{"formula": "InAsSb₂Se₂Te₄", "sg": "Pm", "xc": "r2SCAN+D3(BJ)", "mean bond length between the As site and its 5 nearest neighbours [Å]": 2.809}